DFT results

Formula  Case  Functional  Remark  C_Q (e²qQ/h) of ¹¹⁵In [MHz]  η (EFG)
low-density amorphous structure of InGaZnO$_{4}$ at 5.24 grams per cubic centimetre  In atom (bonded to 4 O and 1 H; to 5 O without the defect; 1.78 Å from the defect) at an O vacancy holding one H (charge -1; as H on metal; the missing O was bonded to 1 Ga and 2 Zn; nearest metals Zn at 1.3 Å, Zn at 1.6 Å, Ga at 1.7 Å, In at 3.1 Å and Zn at 3.5 Å)  r2SCAN  such values missed their lab check, which had only other elements; a learned potential made the glass; metals trap two of the electrons, and in HSE06 such forms are almost never as stable as charge +1; the sign means little, as η is near 1  207  0.95